[ωB97M(2)//PBE0-D3(BJ)] gas-phase reaction Zr(N(CH3)2)4 → Zr(N(CH3)2)3 + N(CH3)2 (remark: not checked against measurements): ΔrH(298 K) = 370.2 kJ mol⁻¹
[PW6B95-D3(BJ)//ωB97X-D3(BJ)] the gas-phase ligand exchange MoO2F2 + Al(CH3)2Cl → MoO2ClF + Al(CH3)2F (remark: not checked against measurements): ΔrH(298 K) = -25.9 kJ mol⁻¹
[CCSD(T)//PBE0-D3(BJ)] gas-phase reaction Nb(NtBu)Et3 → Nb(NtBu)HEt2 + C2H4 (remark: not checked against measurements): ΔH_rxn at 298 K = 110.0 kJ mol⁻¹
[CCSD(T)//PBE0-D3(BJ)] gas-phase reaction Ti(tBu)(OMe)3 → TiH(OMe)3 + Me2C=CH2 (remark: not checked against measurements): ΔH_rxn at 298 K = 112.3 kJ mol⁻¹
[RPBE//PBE0-D3(BJ)] gas-phase reaction CH2CHCHO → CH2CH + HCO (remark: not checked against measurements): ΔrH(298 K) = 368.2 kJ mol⁻¹
[PBE0-D3(BJ)] the gas-phase reaction MoCl4(thf)2 + NH3 → MoCl3(NH2)(thf)2 + HCl, thf: tetrahydrofuran (remark: not checked against measurements): ΔH_rxn at 298 K = 32.3 kJ mol⁻¹, entropy of reaction at 298 K and 1 bar = 14 J/(mol K)
[CCSD(T)//ωB97X-D3(BJ)] the gas-phase protolysis MoO2Br2 + N2H4 → MoO2(NH2NH)Br + HBr (remark: the same calculation in ωB97M-V missed its lab check on transition metals' reaction enthalpies): ΔrH(298 K) = 19.9 kJ mol⁻¹
[RPBE//PBE0-D3(BJ)] the gas-phase reaction CH3C(CH2)NCH2 → CH3CCH + CH2NH (remark: not checked against measurements): ΔrH(298 K) = 127.0 kJ mol⁻¹
[r2SCAN-D4//PBE0-D3(BJ)] the gas-phase reaction GaH2I → GaH + HI (remark: not checked against measurements): ΔH_rxn at 298 K = 209.8 kJ mol⁻¹
[CCSD(T)//ωB97X-D3(BJ)] the gas-phase ligand exchange AlF3 + BCl3 → AlClF2 + BCl2F (remark: not checked against measurements): ΔrH(298 K) = -33.6 kJ mol⁻¹
[CCSD(T)//PBE0-D3(BJ)] gas-phase reaction SiF(CH3)3 → SiF(CH3)2 + CH3 (remark: not checked against measurements): ΔrH(298 K) = 396.6 kJ mol⁻¹
[ωB97M(2)//PBE0-D3(BJ)] gas-phase reaction Sc(NMe2)3 + NH3 → Sc(NH2)(NMe2)2 + HNMe2 (remark: not checked against measurements): ΔH_rxn at 298 K = -1.8 kJ mol⁻¹
[CCSD(T)//PBE0-D3(BJ)] the gas-phase reaction Se(OtBu)2 + H2O → Se(OH)(OtBu) + tBuOH (remark: not checked against measurements): ΔH_rxn at 298 K = 19.7 kJ mol⁻¹
[r2SCAN-D4//PBE0-D3(BJ)] gas-phase reaction PMe3 + HF → PMe2F + CH4: ΔH_rxn at 298 K = -69.3 kJ mol⁻¹
[ωB97M-V//PBE0-D3(BJ)] the gas-phase reaction Hf(CH3O)(MeCp)2(CH3) → Hf(MeCp)2(CH3) + CH3O (remark: not checked against measurements): ΔrH(298 K) = 443.8 kJ mol⁻¹
[PBE0-D3(BJ)//ωB97X-D3(BJ)] gas-phase ligand exchange between Si(CH3)4 and AlCl3 to form SiCl(CH3)3 and Al(CH3)Cl2 (remark: not checked against measurements): ΔrH(298 K) = 23.1 kJ mol⁻¹
[rev-vdW-DF2//PBE0-D3(BJ)] gas-phase reaction Al(iPr-amd)I2 → Al(CH3CH(CH3)NC(CH3)NCHCH3)I2 + CH3, iPr-amd: N,N'-diisopropylacetamidinate (remark: not checked against measurements): ΔrH(298 K) = 305.9 kJ mol⁻¹
[CCSD(T)//PBE0-D3(BJ)] gas-phase reaction SiH3Me + NH3 → SiH3(NH2) + CH4: ΔH_rxn at 298 K = -48.1 kJ mol⁻¹
[r2SCAN-D4//ωB97X-D3(BJ)] gas-phase addition reaction of VOCl3 with H2 giving VH(OH)Cl3 (remark: not checked against measurements): ΔrH(298 K) = 117.5 kJ mol⁻¹
[ωB97M-V//PBE0-D3(BJ)] gas-phase reaction Sb(NHMe)3 → SbH(NHMe)2 + HN=CH2 (remark: not checked against measurements): ΔH_rxn at 298 K = 117.7 kJ mol⁻¹, ΔGr at 298 K and 1 bar = 71 kJ mol⁻¹, ΔGr at 500 K and 1 bar = 38 kJ mol⁻¹, ΔGr at 700 K and 1 bar = 5 kJ mol⁻¹
[r2SCAN-D4//PBE0-D3(BJ)] gas-phase reaction Y(iPr-fmd)3 + HF → YF(iPr-fmd)2 + HiPr-fmd, iPr-fmd: N,N'-diisopropylformamidinato (remark: not checked against measurements): ΔH_rxn at 298 K = -30.9 kJ mol⁻¹
[PBE0-D3(BJ)] gas-phase reaction HfCp(OtBu)3 → HfCp(OH)(OtBu)2 + Me2C=CH2 (remark: not checked against measurements): ΔH_rxn at 298 K = 78.7 kJ mol⁻¹, entropy of reaction at 298 K and 1 bar = 186 J/(mol K)
[ωB97M-V//PBE0-D3(BJ)] gas-phase reaction RuOF → RuF + O (remark: not checked against measurements; unsure, as CCSD(T) disagrees; a ground state's spin is unsure; spin-orbit coupling is treated only roughly): ΔrH(298 K) = 493.5 kJ mol⁻¹
[rev-vdW-DF2//PBE0-D3(BJ)] gas-phase reaction IrO2 → Ir + O2 (remark: not checked against measurements; spin-orbit coupling is treated only roughly): ΔrH(298 K) = 539.4 kJ mol⁻¹
[r2SCAN+rVV10//PBE0-D3(BJ)] the gas-phase reaction Rh(EtCp)(CO)2 → Rh(EtCp)(CO) + CO (remark: not checked against measurements; a ground state's spin is unsure): ΔrH(298 K) = 250.5 kJ mol⁻¹
[ωB97M-V//PBE0-D3(BJ)] gas-phase reaction Al(C2H5)2F → Al(C2H5)(CH2)F + CH3 (remark: not checked against measurements): ΔrH(298 K) = 345.6 kJ mol⁻¹
[r2SCAN+rVV10//PBE0-D3(BJ)] gas-phase reaction Ru(cymene)(tmm) → Ru(tmm) + cymene, cymene: p-cymene, tmm: trimethylenemethane (remark: not checked against measurements): ΔrH(298 K) = 320.4 kJ mol⁻¹
[PBE0-D3(BJ)//ωB97X-D3(BJ)] the gas-phase ligand exchange Nb((CH3)3CN)(N(CH3)2)3 + Al(CH3)3 → Nb((CH3)3CN)(N(CH3)2)2(CH3) + Al(N(CH3)2)(CH3)2 (remark: not checked against measurements): ΔrH(298 K) = 0.8 kJ mol⁻¹
[PBE0-D3(BJ)] the gas-phase reaction Sb(OEt)3 → SbH(OEt)2 + MeCHO (remark: not checked against measurements): ΔH_rxn at 298 K = 119.5 kJ mol⁻¹, entropy of reaction at 298 K and 1 bar = 171 J/(mol K)
[r2SCAN-D4//ωB97X-D3(BJ)] gas-phase reaction MoOCl4 + cyclo[OSiH2OSiH2] → MoO(OSiH2OSiH2Cl)Cl3, second reactant: a molecular model of a siloxane ring of two Si; surface modeled: silica (remark: not checked against measurements; the new group bends back onto the metal, which a surface may not allow): ΔrH(298 K) = -148.1 kJ mol⁻¹
[r2SCAN-D4//ωB97X-D3(BJ)] gas-phase metathesis of TaCl5 with SiH3N(CH3)2 to form Ta(N(CH3)2)Cl4 and SiH3Cl (remark: not checked against measurements): ΔrH(298 K) = -33.7 kJ mol⁻¹
[r2SCAN-D4//PBE0-D3(BJ)] gas-phase reaction SiH3Me + H2O → SiH2Me(OH) + H2: ΔH_rxn at 298 K = -83.6 kJ mol⁻¹